Calculated properties

Calculations on LuGeBi (Cmcm) with r²SCAN yield an atomic volume of 24 Å³/atom.